DFT results

When the reaction PS2⁺(g, rearranged) → PS⁺(g) + S(g) is calculated with ωB97M-V//ωB97X-D3(BJ) (remark: not checked against measurements), the dissociation energy at 0 K is 2.66 eV.
We ran r2SCAN+rVV10 on CoCp(CO)2 adsorbed on amorphous SiO2 with 4.1 Si-CH3 per nm² (coverage 0.69 per nm², intact) (remark: one small patch, and a learned potential made the glass) and found that its E_def,surf is 0.07 eV, its molecular deformation energy on adsorption is 0.01 eV, its interaction energy of adsorbate and substrate frozen in their adsorbed geometries is -0.74 eV and its E_ads,nl (nonlocal dispersion part of the adsorption energy) is -0.56 eV.
We ran r2SCAN + transition-state theory with r2SCAN vibrations on Al-La divacancy in Al2La [Fd-3m] (remark: this method missed its lab check on diffusion in compounds) and found that its lg D of the migrating defect, D in cm² s⁻¹, 300 °C is -9.9.
We ran PBEsol ΔSCF on r2SCAN+rVV10 geometries on a C atom (bonded to 3 H and C; one of 2 alike) of intact adsorbed 3-hexyne on bare Ru(0001) (coverage 0.99 per nm²) (remark: not checked against measurements) and found that its core-level C 1s binding-energy shift (relative to C bonded to 3 H and C in gaseous hexyne, after adding the adsorbate-free surface's work function) is -1.10 eV.
We ran rev-vdW-DF2//r2SCAN+rVV10 on the reaction N(surface) + 3 HCl(g) → 3 Cl(surface) + NH3(g) on rearranged form of bare β-Si3N4(0001), after replacing 1.3 N per nm² by 3 Cl each (1.50 nm² cell) (remark: not checked against measurements; a rebuilt layer, which a real surface needn't reach; its edge-sharing tetrahedra may be unusually reactive) and found that its mean energy change of the reaction on going from zero to this coverage is -6.76 eV and its ΔEr averaged over the coverage interval starting at 0.7 nm⁻² and ending at this coverage is -7.61 eV.
We ran r2SCAN-D4//PBE0-D3(BJ) on the gas-phase reaction AlH2(SiMe3) → AlH2 + SiMe3 (remark: not checked against measurements) and found that its ΔH_diss(298 K) of the bond is 261.3 kJ mol⁻¹.
When Si incorporated on the As sublattice in cubic boron arsenide (in its lowest form at each charge) is calculated with DFT-r2SCAN (remark: not checked against measurements), the diagonal component of the isotropic elastic dipole tensor, P11 = P22 = P33 (charge state -1, EF at VBM, positive for lattice expansion) is -1.9 eV.
We ran PW6B95-D3(BJ)//ωB97X-D3(BJ) on the gas-phase reaction Al(CH3)3 + Si(OCH3)(OSiH3)3 → Al(CH3O)(CH3)2 + Si(CH3)(OSiH3)3 (second reactant: a molecular model of a methoxy group; surface modeled: silica) (remark: not checked against measurements) and found that its H(TS) − H(separated reactants) at 298 K on the singlet (S = 0) surface is 7.2 kJ mol⁻¹.
We ran rev-vdW-DF2//r2SCAN+rVV10 on the reaction Hf* + ZrCl4(g) → [1 Zr in Hf's place]* + HfCl4(g) at a top Hf atom (originally bonded to 6 O) on bare monoclinic HfO2(-111) (1.31 nm² cell) (remark: not checked against measurements) and found that its reaction energy of the conversion is -0.01 eV.
We ran RPBE//rev-vdW-DF2 on IrCl(CO)* decomposition to IrCl* + CO* on an Si-terminated IrSi(011) slab with axes labelled so that b < a < c (remark: this method puts whole depositions too far uphill) and found that its ΔE_rxn (species adsorbed separately) is 0.64 eV.
When a Zn atom (bonded to 4 O; 2.50 Å from the defect) at interstitial H (charge +1; as a hydroxyl; nearest metals Zn at 2.4 Å, In at 2.5 Å, Zn at 2.5 Å, In at 2.6 Å and In at 2.6 Å) in amorphous mixed oxide of indium, gallium and zinc in the atomic proportions 4:2:3 is calculated with HSE06 on r2SCAN geometries (remark: such values missed their lab check; a learned potential made the glass), the ⁶⁷Zn quadrupolar coupling constant C_Q is 16.8 MHz.
When F incorporated on the O sublattice in A-type lanthanum oxide (charge 0, spin 1/2, on the O site with 6 La at a mean 2.73 Å, about C3v symmetry, nucleus: O with 4 La at 2.33 to 2.46 Å, 2.46 Å from the atom with the most spin, mean of 3 alike) is calculated with DFT-HSE06 (remark: this charge is never the stable one; the defect's images may have set the spin's place; the sign means little, as η is near 1), the ¹⁷O quadrupole coupling constant is 1.05 MHz and the EFG asymmetry parameter η is 0.93.
We ran DFT-r2SCAN on the H interstitial next to N incorporated on the O sublattice in MgO (magnesium oxide) (charge 0, C3v symmetry, atom: the defect's H, with 1 N and 3 Mg as neighbours) and found that its highest single-atom vibrational wavenumber with all other atoms frozen is 3348 1/cm, its middle principal Einstein frequency of the atom with the rest of the lattice held fixed is 1172 1/cm and its Einstein wavenumber along the softest principal axis (all other atoms fixed) is 1168 1/cm.
We ran DFT-r2SCAN on an In atom (bonded to 5 O; 3.87 Å from the defect) at an O vacancy holding two H (charge 0; as two H on metals; the missing O was bonded to 2 In, 1 Ga and 1 Zn; nearest metals Ga at 1.8 Å, In at 2.2 Å, In at 2.3 Å, Zn at 2.3 Å and In at 3.6 Å) in a-InGaZnO4 (cooling rate 270 K/ps) (remark: such values missed their lab check, which had only other elements; a learned potential made the glass) and found that its ¹¹⁵In quadrupolar coupling constant C_Q is -242 MHz and its EFG asymmetry parameter η is 0.66.
When an O atom (bonded to 3 In at 2.01 to 2.09 Å) in amorphous mixed oxide of indium, gallium and zinc in the atomic proportions 3:1:2 (defect-free, quenched sample 4) is calculated with HSE06 on r2SCAN geometries (remark: such values missed their lab check; a learned potential made the glass), the C_Q(¹⁷O) is 5.81 MHz.
We ran optB88-vdW//rev-vdW-DF2 on the bond scission of adsorbed SiF3N(CH3)2 that gives N(CH3)2* and SiF3* on Si-terminated MoSi2(112) with the tetragonal crystal structure (remark: not checked against measurements) and found that its ΔE_rxn (species adsorbed separately) is -0.61 eV.
We ran rev-vdW-DF2 on CH3F adsorbed on N-terminated ε-TaN(10-11) (remark: this method missed its lab check on binding energies) and found that its adsorption Gibbs free energy ΔG_ads(T, p) at T = 200 °C and p = 10 Pa, harmonic approximation is 0.29 eV, its adsorption Gibbs free energy ΔG_ads(T, p) at T = 300 °C and p = 10 Pa, harmonic approximation is 0.51 eV and its adsorption Gibbs free energy ΔG_ads(T, p) at T = 400 °C and p = 10 Pa, harmonic approximation is 0.73 eV.
We ran HSE06+rVV10 on r2SCAN+rVV10 geometries on one Ni atom on free-standing monolayer h-BN with a four-atom hole (one N and its three neighbours) whose 6 rim atoms each carry one H (remark: the same calculation in r2SCAN+rVV10 missed its lab check; a lower state that displaces an atom of the sheet isn't counted) and found that its maximum binding energy over all sites, relative to the free atom (positive = bound) is 0.55 eV and its energy at the global minimum site vs. adatom on the pristine sheet is -0.32 eV.
When an ordered alloy with Mg on 1 of 8 Al sites in AlN [P63mc] (wurtzite structure, neutral Al7MgN8 cell of symmetry P3m1, in shear on (10-10) along [-12-10], other stresses relaxed) is calculated with HSE06 on r2SCAN geometries (remark: not checked against measurements; earlier instabilities weren't tested), the ideal shear strength (estimated at the r2SCAN peak strain) is 14.5 GPa.
When Pca21-phase Hf0.5Zr0.5O2 with aluminum on 6.25% of its cation sites, 1.56% of its O sites vacant to compensate and a further 3.12% vacant without compensation (stress-free, one quasi-random Hf15Zr15Al2O61 cell, single domain, axis 1 the long one and 3 along the polarization as counted from fluorite) is calculated with r2SCAN+rVV10 (remark: not checked against measurements), the stiffness tensor element c11 is 349 GPa, the stiffness tensor element c22 is 381 GPa, the stiffness tensor element c33 is 366 GPa, the stiffness tensor element c23 is 127 GPa, the stiffness tensor element c13 is 103 GPa and the stiffness tensor element c12 is 138 GPa.
We ran DFT (LDA) on SrTiO3 crystallized in a perovskite lattice ((001) film at -1% biaxial strain, space group I4cm, pseudocubic axes a ≤ b) (remark: not checked against measurements) and found that its unit-cell edge length a is 3.815 Å, its cell parameter along the b axis is 3.815 Å, its lattice constant c is 3.896 Å, its volume per formula unit is 56.70 Å3 and its average cation–anion–cation bond angle between linked octahedra is 170.4 °.
When one boron atom incorporated on the nickel sublattice of NiSi at 3.3 Å below the Ni/Si-terminated (010) face (axes b < a < c) is calculated with rev-vdW-DF2 (remark: metastable, as the impurity lies lower away from the site), the height of the boron atom over the uppermost atoms of the pristine surface is -3.28 Å, the B displacement from the ideal lattice site is 0.75 Å, the nearest B–Si separation is 2.01 Å, the nearest B–Ni separation is 2.08 Å, the Bader effective charge of B is -1.48 e and the maximum host-atom displacement is 0.29 Å.
We ran DFT-HSE06 on V_O with added S near the a-Al2O3/a-InGaZnO4 interface (1.2 Å into the amorphous Al2O3 from interface 1) (remark: one site in one model) and found that its total spin magnetisation in charge state +2 is 0.00 Bohr magnetons, its nearest-neighbour distance of the S atom (S–O), q = +2 is 1.68 Å and its intrinsic atomic orbital charge, S atom, q = +2 is 0.35 e.
We ran rev-vdW-DF2 on CH2C(CH)OH* on Ir(111) and found that its net Bader charge of the adsorbate is -0.21 e, its adsorption-induced work function change at a coverage of one adsorbate per 1.03 nm² is -0.58 eV and its highest adsorbate normal-mode frequency (harmonic approximation) is 3584 1/cm.